We ran collision-limit rate theory on ωB97M-V//ωB97X-D3(BJ) on Ir(Me-amd)(CO)2(g) + CH3OH(g) → Ir(CH3O)(CO)2(g) + HMe-amd(g) (HMe-amd: N,N'-dimethylacetamidine, Me-amd: N,N'-dimethylacetamidinate) (remark: this method missed its lab check on rates; no saddle was found, and the real rate may be far lower) and found that its log10 k∞ at 100 °C (upper limit, k∞ in cm³ molecule⁻¹ s⁻¹) is -26.2, its log10 k∞ at 200 °C (upper limit, k∞ in cm³ molecule⁻¹ s⁻¹) is -22.2, its log10 k∞ at 300 °C (upper limit, k∞ in cm³ molecule⁻¹ s⁻¹) is -19.6 and its log10 k∞ at 400 °C (upper limit, k∞ in cm³ molecule⁻¹ s⁻¹) is -17.8. We ran a mean-field microkinetic model on optB88-vdW//rev-vdW-DF2 (worse than guessing on published processes) on thermal ALD of ZrSi2 on Si-terminated ZrSi2(021) (axes c < a < b) from ZrCp2Cl2, then Si2Cl6, then H2 (doses: 10 Pa for 2 s then 100 Pa for 10 s then 100 Pa for 10 s, with 5 s purges) (remark: this model missed its lab check; the model has no sink for the precursor's carbon, so any that stays limits growth; some by-products' volatility is assumed; no growth of ZrSi2, with solid SiC favoured; that may be false, as this functional puts deposition too far uphill; not yet steady) and found that its net Si growth per cycle at 300 °C is 0.011 atoms/nm² and its net Zr growth per cycle at 300 °C is 0.00 atoms/nm². When a Mo(Sb) center in BiSbTe3 [No. 10] (alloy with an ordered atomic arrangement) is calculated with r2SCAN+rVV10 with HSE06 band edges (remark: a further charge may be stable; this method missed its lab check), the stable dopant charge state q (the only one) is 0.00 e. We ran r2SCAN+rVV10 on a loss peak (mostly the C-H stretch of CH bonded to two C and Ru) in the infrared difference spectrum (after less before, reacting groups only, field normal to the surface, 20 cm-1 line width) of the step O-Ru(C5H5)* + H2O → O-Ru(OH)* + CpH (earlier: RuCp2 binds at O-H and loses Cp as CpH) on alpha-cristobalite SiO2 (101) surface carrying 4.9 × 10¹⁴ single silanols/cm² (1.6 nm² surface cell) (remark: such values missed their lab check in r2SCAN+rVV10; the product may have lower forms) and found that its ω_harm is 3216 cm^-1. We ran HSE06 on r2SCAN geometries on the O atom (of those within 4 Å) whose 1s level changes most at an O vacancy holding one H (charge -1; with two electrons trapped on metals) in a-InZnO (In:Zn = 2:1) (remark: such values missed their lab check; a learned potential made the glass; most sites may ionize in a larger cell; some sites aren't minima in HSE06; some sites include a lasting rearrangement of the glass; most sites are probably less stable than at charge +1) and found that its unsigned ¹⁷O QCC (C_Q), avg. of the 3 O(3 In, 1 Zn) sites is 2.46 MHz and its size of the quadrupole coupling C_Q of ¹⁷O, mean over the 5 sites where it's bonded to 4 In is 2.43 MHz. When the Si(As)–Zn(Ga) center in GaAs (charge -1, spin 1/2, about C3v symmetry, nucleus: Ga with 4 As at 2.45 to 2.46 Å, 6.14 Å from the atom with the most spin, mean of 3 alike) is calculated with DD-PBE0 on HSE06 geometries, the spin-up minus spin-down electron count in the atom's Voronoi cell is 0.007 electrons. We ran PBE0-D3(BJ)//ωB97X-D3(BJ) on the gas-phase protolysis GeCl4 + HN(CH3)2 → GeCl3N(CH3)2 + HCl and found that its 298 K reaction enthalpy is 31.1 kJ/mol. We ran DFT (r2SCAN) on an Au atom inserted into amorphous Al2O3 (q = -1, average of the lowest-energy sites of the cells) (remark: this method missed its lab check; a learned potential made the glass) and found that its nearest-neighbor distance of Au is 2.57 angstrom. When a Zn atom (neighbours O at 1.89, 1.95, 2.03 and 2.06 Å; nearest metal Zn at 2.67 Å; 4.77 Å from the defect) at an O vacancy holding one H (charge 0; as H on metal; the missing O was bonded to 2 In and 1 Zn; nearest metals Zn at 1.8 Å, In at 1.8 Å, In at 3.3 Å, Ga at 3.5 Å and In at 3.5 Å) in amorphous In-Ga-Zn oxide (In:Ga:Zn = 4:2:3) is calculated with HSE06 on r2SCAN geometries (remark: a learned potential made the glass; it may ionize in a larger cell; this form is never the stable one in HSE06), the s-orbital spin population in the atom's PAW sphere is 0.000 electrons, the np↑ − np↓ within the atomic PAW sphere is 0.002 electrons and the d contribution to the atomic spin moment inside the PAW sphere is 0.011 electrons. When a Zn atom (bonded to 5 O; to 4 O without the defect; 2.67 Å from the defect) at interstitial H (charge +1; as a hydroxyl; nearest metals Ga at 2.3 Å, Zn at 2.4 Å, Zn at 2.4 Å, Ga at 2.7 Å and Zn at 2.7 Å) in amorphous indium gallium zinc oxide with an atomic ratio of In:Ga:Zn = 1:3:2 is calculated with HSE06 on r2SCAN geometries (remark: such values missed their lab check; a learned potential made the glass), the zinc-67 quadrupolar coupling C_Q is 12.5 MHz. When GaN in the flat-layer P6_3/mmc-type hexagonal structure (planarity imposed), with Ca on 25% and Nb on 12.5% of cation sites (relaxed lattice parameters and positions (zero stress), one Ga30Ca12Nb6N48 SQS, no configurational averaging) is calculated with r2SCAN+rVV10, the unit-cell volume per cation site is 25.06 Å³ and the c/a is 1.303. When Ti on the Al site at the CSL interface between Al-terminated θ-CuAl2(001) and TiN(001) (one impurity atom per 0.72 nm², near-coincidence match of 1:4 surface cells, in-plane rotation 0°, misfit accommodated by straining TiN 0.3% and 0.3%) is calculated with DFT (r2SCAN) (remark: this method missed its lab check; an idealized interface, with no sites tried inside the TiN), the free-surface minus interface segregation energy per solute atom (Rice-Wang, negative = embrittling), with the solute on the CuAl2 fracture surface is 0.19 eV and the W_sep(segregated) − W_sep(clean) per unit area, solute on the CuAl2 fracture surface is 0.04 J/m2. We ran r2SCAN+rVV10 on Al_4 on clean TiC(100) (most stable cluster geometry obtained, surface reaction not included) (remark: this method missed its lab check) and found that its per-atom dissociation energy of the supported cluster into isolated adatoms is 0.89 eV, its adatom detachment energy (one atom, final state an isolated adatom) is 2.06 eV, its energy per metal atom referenced to the bulk phase of the metal is -0.02 eV, its E_bind per atom, free-atom reference (positive = stable) is 3.76 eV and its dissociation energy into adsorbed 2-atom and 2-atom clusters is 2.54 eV. When O on Se's site next to Ta on W's site in 2H-WSe2 [P63/mmc] (2H polytype, at the measured lattice, charge -1, Cs symmetry, local vibrational mode: the 2nd highest of 4) is calculated with DFT (r2SCAN), the harmonic vibrational wavenumber is 488 cm^-1 and the ¹⁸O-labelled mode wavenumber in the harmonic approximation (label replacing the ¹⁶O of the defect) is 462 cm^-1. We ran RPBE on r2SCAN geometries on rhodium impurity atoms dissolved in Ni2Al3 [No. 164] (element-rich limits at μi = μi(pure element) or where a vacancy formation energy reaches zero, other compounds neglected) (remark: the same calculation in r2SCAN missed its lab check; this route is in doubt) and found that its Q (V_Al mechanism, equilibrium, Ni-rich, from the most stable site) is 3.28 eV and its equilibrium activation energy for diffusion by the Al vacancy mechanism, relative to its most stable site (Al-rich limit) is 6.75 eV. We ran LAK on r2SCAN geometries on an O atom (bonded to 4 In; 3.51 Å from the defect) at interstitial H (charge -1; as a hydroxyl; nearest metals In at 2.3 Å, In at 2.6 Å, In at 2.7 Å, In at 2.9 Å and In at 3.0 Å) in a-In2O3 (remark: such values missed their lab check; a learned potential made the glass; metals trap two of the electrons, and in HSE06 such forms are almost never as stable as charge +1; includes a lasting rearrangement of the glass; the sign means little, as η is near 1) and found that its electric quadrupole coupling constant C_Q of the O-17 nucleus is -1.19 MHz. When the reaction Ta-O + CH3OH → Ta-OCH3 + H-O of one molecule with one Ta-O bond in Ta2O5 (amorphous) (attack at Ta 6-fold coordinated by O, leaving O 2-fold coordinated by Ta with a 171° bond angle, one 1.97 Å bond chosen for low TS and product energies) is calculated with rev-vdW-DF2 on r2SCAN+rVV10 geometries (remark: the same calculation in r2SCAN+rVV10 missed its lab check on reaction energies; a learned potential made the glass; other bonds change too; the search is unsure in glasses with a metal; the attacked bond doesn't fully break), the reaction energy relative to the gas-phase molecule and the pristine glass (negative = exothermic) is -0.39 eV. We ran HISS on a Ga-site vacancy close to the interface of Si3N4 on the polar Al0.25Ga0.75N faces (0.7 Å into the Al0.25Ga0.75N from interface 1, the metal face, (0001), of Al0.25Ga0.75N against Si3N4, at a site bonded to 4 N, Fermi level at the VBM of Al0.25Ga0.75N, against α-Ga) (remark: one site in one model; a hybrid's energy for a metal is a doubtful reference; not checked against measurements) and found that its defect formation energy E_f for q = 0 is 7.79 eV, its defect formation energy E_f for q = -1 is 9.97 eV, its defect formation energy E_f for q = -2 is 12.79 eV and its defect formation energy E_f for q = -3 is 16.15 eV. We ran r2SCAN ΔSCF on r2SCAN+rVV10 geometries on an N atom (bonded to 3 H, and to Al of the surface; donating 3 H bonds to F) of intact adsorbed NH3 on F-covered AlN(0001) (3 F per 4 topmost Al) (coverage 1.00 × 10¹⁴ cm⁻²) (remark: not checked against measurements; the slab has an unscreened polarization field; a bond of the surface opens) and found that its N 1s chemical shift referenced to the nitrogen atom bonded to 3 H in the free NH3 molecule is 0.94 eV, its initial-state component of the N 1s binding energy shift with respect to N coordinated by 3 H atoms in gaseous NH3 is 2.75 eV and its final-state contribution to the N 1s core-level shift relative to N bonded to 3 H in gas-phase NH3 is -1.81 eV. We ran DD-PBE0 on HSE06 geometries on a Ni(Si) center in sinoite (Si2N2O) (+1 charge state, S = 5/2, symmetry close to C1) and found that its total nitrogen spin population is 2.60 electrons, its total nickel spin population is 2.00 electrons, its total oxygen spin population is 0.35 electrons and its total silicon spin population is 0.05 electrons. When a Si(i) center in 4H-SiC (4H polytype, charge +1, spin 1/2, about C1 symmetry, nucleus: Si with 4 C at 1.82 to 2.03 Å and 1 Si at 2.35 Å, 3.43 Å from the atom with the most spin) is calculated with PBEsol on HSE06 geometries (remark: this charge is never the stable one; probably depends on the cell's size; sensitive to the k-mesh; rough, as it's sensitive to the k-mesh; the isotropic part lacks core polarization), the isotropic hyperfine interaction with the ²⁹Si nucleus is -36.3 MHz and the silicon-29 dipolar hyperfine coupling constant (A∥ − A_iso)/2 is -5.21 MHz. When monolayer PtSe2 on a polar monolayer of CuBiP2Se6 (√3×√3 on 1×1 cells, rotated by 30°, the polar layer strained to fit, the polar layer's dipole towards PtSe2, which lies on its side with the Cu) is calculated with rev-vdW-DF2 (remark: not checked against measurements), the VBM relative to the vacuum level above is -5.657 eV and the conduction band minimum relative to the top vacuum level is -4.586 eV. When the first intermediate in the aqueous cleavage of the Ta-O bond of TaO(OH)2-OTaO(OH)2 (a cluster model of Ta2O5) by HF2⁻ (1 further explicit water, etchant at 1 mol/L, a path on which the metal first binds the new group; at this point: with the bond whole and a new group other than water on the metal) is calculated with B3LYP-D4/C-PCM, the internuclear distance of the scissile Ta–O bond to the leaving group is 1.900 angstrom, the d(Ta–F) of the new bond is 1.975 angstrom and the entering group–reaction centre–leaving group bond angle is 177 degrees. We ran r2SCAN on r2SCAN+rVV10 geometries on a c-ZrO2 (100) slab in vacuum (Fm-3m, 6 cation layers) (each surface carrying 1 added H2O per 26 Å²) (remark: not checked against measurements; the film left that phase as it relaxed, and what it became depends on the search; sensitive to the arrangement of H) and found that its unsigned vacuum potential jump ΔV_vac between opposite faces is 0.00 eV.